Simulation summary

compound	space group	system	functional	remark	result
MnPb3O8	R-3m	-	PBEsol+DMFT	-	calculated VBM–CBM gap 1.42 eV
GeBiSbTe4	-	sheet	DFT-PBEsol	doubtful	E_vac − E_VBM 5.13 eV
Hg2Zn3Se2STe2	P1	P1 order with 54% unlike pairs	SevenNet-l3i5 (machine-learned potential)	-	formation energy per atom -0.42 eV/atom
BaCrV2O8	P-3m1	on the lattice of BaMoV2O8	AM05	-	net magnetization 0.17 μ_B/atom
OsN3O3Br	P6_3mc	-	optB86b-vdW+U	-	calculated E_g (direct) 1.171 eV
Pb2ZnSnTe4	P2/m	on the lattice of Pb2CdSnTe4	DFT-PBEsol	-	density of electronic states g(E) within roughly 0.2 eV on either side of the Fermi level 0.169 states/eV per atom
Ba2Ca2Sb2Se	I4/mmm	-	TASK	-	electron band mass 0.33 m0
Cs2RbTaS2Se2	Ccc2	-	PET-OMat-S (machine-learned potential)	-	V/N 39.4 Å^3/atom